| Formula | Case | Theory | Remark | Slope of the defect formation energy versus biaxial strain in the (110) plane (tensile positive) [meV/%] | Slope of defect formation energy vs. axial tensile strain, uniaxial stress in the [100] direction [meV/%] |
|---|---|---|---|---|---|
| bcc niobium | Ag<sub>Nb</sub> defect | PBEsol | this method makes the host too soft in shear; this method missed its lab check | 6 | 4 |